DFT results

r2SCAN+SOC gives monoclinic BCa₃Ir₂ (110) (C2/c) (12.2 Å thick film) a work function of 2.93 eV.
hybrid DFT (HSE06) gives the (110) surface of Ru2IrSi3 (P4/mmm) (8.3 Å film) a work function of 4.97 eV.